We ran r2SCAN with independent particles and G0W0's gap on anatase (titanium dioxide) and found that its IPA optical dielectric constant is 5.24. As measured, it has an electronic permittivity of 6.25 (anatase, at 600 nm).

When SnRbBrF2 in #11 is calculated with an independent-particle absorption spectrum (r2SCAN+rVV10, shifted to HSE06's gap), the IPA optical dielectric constant is 3.38, the polarization-dependent absorption edge shift is 0.71 eV and the theoretical absorption onset relative to the band gap is 0.02 eV.

We ran r2SCAN+rVV10 with independent particles and r2SCAN+rVV10's gap on CuNa2P in #63 (gap: own, wavelength: 589, thickness: 500) and found that its IPA optical dielectric constant is 9.83.

When BaHfN2 in P4/nmm is calculated with r2SCAN with independent particles and HSE06's gap, the IPA optical dielectric constant is 6.19, the polarization-dependent absorption edge shift is 0.49 eV, the photovoltaic efficiency limit for an absorber thickness of 500 nm is 15.3 % and the optical absorption coefficient α at 589 nm is 0.00 per μm.

We ran r2SCAN with independent particles and HSE06's gap on SnClF (tin(II) chloride fluoride) in #62 and found that its IPA optical dielectric constant is 3.75, its νd is 21.6, its polarization-dependent absorption edge shift is 0.03 eV and its optical absorption coefficient α at 589 nm is 0.00 per μm.

We ran r2SCAN with independent particles and r2SCAN+D4's gap on TeSe2 in C2 (gap: own, wavelength: 589, thickness: 500) and found that its IPA optical dielectric constant is 15.48.

When KLiSe in P4/nmm is calculated with r2SCAN with independent particles and HSE06's gap, the IPA optical dielectric constant is 3.88, the νd is 16.4, the polarization-dependent absorption edge shift is 0.23 eV and the optical absorption coefficient α at 589 nm is 0.00 per μm.

When Ca2PI in #166 is calculated with r2SCAN+rVV10 with independent particles and HSE06's gap, the IPA optical dielectric constant is 5.51, the polarization-dependent absorption edge shift is 0.14 eV, the photovoltaic efficiency limit for an absorber thickness of 500 nm is 7.6 % and the optical absorption coefficient α at 589 nm is 0.00 per μm.

When Sn2NaRbP2 in #187 (gap: HSE06, wavelength: 589, thickness: 500) is calculated with r2SCAN with independent particles and HSE06's gap, the IPA optical dielectric constant is 9.23.

We ran r2SCAN+rVV10 with independent particles and r2SCAN+rVV10's gap on AgAlSe2 (silver aluminum selenide) in #115 and found that its IPA optical dielectric constant is 6.47 and its polarization-dependent absorption edge shift is 0.72 eV.

We ran r2SCAN+rVV10 with independent particles and HSE06's gap on Hf2RbAsS3 in #8 (gap: HSE06, wavelength: 589, thickness: 500) and found that its IPA optical dielectric constant is 8.19.

When CdAlSbS in R3m is calculated with r2SCAN+rVV10 with independent particles and HSE06's gap, the IPA optical dielectric constant is 7.37, the polarization-dependent absorption edge shift is 0.50 eV, the photovoltaic efficiency limit for an absorber thickness of 500 nm is 16.0 % and the optical absorption coefficient α at 589 nm is 1.37 per μm.

When defect chalcopyrite CdIn2Te4 in I-4 is calculated with r2SCAN+rVV10 with independent particles and r2SCAN+rVV10's gap, the IPA optical dielectric constant is 9.03 and the polarization-dependent absorption edge shift is 0.14 eV.

When RbCu2TaS4 in Pma2 is calculated with r2SCAN with independent particles and HSE06's gap, the IPA optical dielectric constant is 4.72, the νd is 11.9, the polarization-dependent absorption edge shift is 0.03 eV, the photovoltaic efficiency limit for an absorber thickness of 500 nm is 1.5 % and the optical absorption coefficient α at 589 nm is 0.00 per μm.

We ran r2SCAN+rVV10 with independent particles and HSE06's gap on AuKTe in #51 (gap: HSE06, wavelength: 589, thickness: 500) and found that its IPA optical dielectric constant is 5.82.

We ran r2SCAN+rVV10 with independent particles and r2SCAN+rVV10's gap on InGeSe3 in #148 and found that its IPA optical dielectric constant is 9.13 and its polarization-dependent absorption edge shift is 0.40 eV.

When SnSrSeS in #99 (gap: own, wavelength: 589, thickness: 500) is calculated with r2SCAN with independent particles and r2SCAN+rVV10's gap, the IPA optical dielectric constant is 16.33.

We ran r2SCAN with independent particles and HSE06's gap on Sn3O4 (tritin tetroxide) in #56 and found that its IPA optical dielectric constant is 4.69, its polarization-dependent absorption edge shift is 0.13 eV, its photovoltaic efficiency limit for an absorber thickness of 500 nm is 2.3 % and its optical absorption coefficient α at 589 nm is 0.00 per μm.

When hexagonal gallium phosphide is calculated with r2SCAN with independent particles and r2SCAN's gap, the IPA optical dielectric constant is 9.40 and the polarization-dependent absorption edge shift is 0.15 eV. Experimentally, GaP (cubic, F-43m) has an electronic permittivity of 9.1.

We ran r2SCAN+rVV10 with independent particles and HSE06's gap on NbTaRb2N4 in #82 and found that its IPA optical dielectric constant is 5.41, its νd is 10.3, its polarization-dependent absorption edge shift is 0.16 eV, its photovoltaic efficiency limit for an absorber thickness of 500 nm is 2.2 % and its optical absorption coefficient α at 589 nm is 0.00 per μm.

When Nb2Hg3O2F8 in #1 is calculated with r2SCAN+rVV10 with independent particles and HSE06's gap, the IPA optical dielectric constant is 4.42, the polarization-dependent absorption edge shift is 1.16 eV, the photovoltaic efficiency limit for an absorber thickness of 500 nm is 12.3 % and the optical absorption coefficient α at 589 nm is 0.00 per μm.

When HgAsO3 in #162 is calculated with r2SCAN with independent particles and HSE06's gap, the IPA optical dielectric constant is 4.03, the polarization-dependent absorption edge shift is 0.81 eV, the photovoltaic efficiency limit for an absorber thickness of 500 nm is 4.9 % and the optical absorption coefficient α at 589 nm is 0.00 per μm.

When NbBa2KS4F2 in #2 is calculated with r2SCAN+rVV10 with independent particles and HSE06's gap, the IPA optical dielectric constant is 4.18, the νd is 12.0, the polarization-dependent absorption edge shift is 0.29 eV, the photovoltaic efficiency limit for an absorber thickness of 500 nm is 1.4 % and the optical absorption coefficient α at 589 nm is 0.00 per μm.

We ran r2SCAN+rVV10 with independent particles and r2SCAN+rVV10's gap on CaRbSb in #129 and found that its IPA optical dielectric constant is 6.21 and its polarization-dependent absorption edge shift is 0.06 eV.

We ran r2SCAN with independent particles and HSE06's gap on ZnGeP2S6 in #146 and found that its IPA optical dielectric constant is 6.79, its νd is 10.1, its polarization-dependent absorption edge shift is 0.02 eV, its photovoltaic efficiency limit for an absorber thickness of 500 nm is 2.5 % and its optical absorption coefficient α at 589 nm is 0.00 per μm.

When AgI2 in #166 is calculated with r2SCAN+rVV10 with independent particles and HSE06's gap, the IPA optical dielectric constant is 4.77, the polarization-dependent absorption edge shift is 0.09 eV, the photovoltaic efficiency limit for an absorber thickness of 500 nm is 4.4 % and the optical absorption coefficient α at 589 nm is 0.03 per μm.

We ran r2SCAN with independent particles and G0W0's gap on ScP5 in #11 and found that its IPA optical dielectric constant is 13.33, its polarization-dependent absorption edge shift is 0.33 eV and its photovoltaic efficiency limit for an absorber thickness of 500 nm is 15.4 %.

When Sc6PtCl10 in #2 is calculated with r2SCAN+rVV10 with independent particles and HSE06's gap, the IPA optical dielectric constant is 7.13, the polarization-dependent absorption edge shift is 0.07 eV, the photovoltaic efficiency limit for an absorber thickness of 30 nm is 19.1 % and the optical absorption coefficient α at 589 nm is 28.50 per μm.

When Ba(N3)Cl in P21/m (gap: HSE06, wavelength: 589, thickness: 500) is calculated with r2SCAN with independent particles and HSE06's gap, the IPA optical dielectric constant is 3.42.

We ran r2SCAN+rVV10 with independent particles and HSE06's gap on Sn2TeI2 in #166 and found that its IPA optical dielectric constant is 12.41, its polarization-dependent absorption edge shift is 0.09 eV and its optical absorption coefficient α at 589 nm is 14.49 per μm.

We ran r2SCAN+rVV10 with independent particles and r2SCAN+rVV10's gap on GaTeI in #58 (gap: own, wavelength: 2000, thickness: 500) and found that its IPA optical dielectric constant is 7.46.

When NiBaO2 in #63 is calculated with r2SCAN+rVV10 with independent particles and HSE06's gap, the IPA optical dielectric constant is 4.54, the polarization-dependent absorption edge shift is 0.65 eV, the photovoltaic efficiency limit for an absorber thickness of 500 nm is 6.2 % and the optical absorption coefficient α at 589 nm is 0.00 per μm.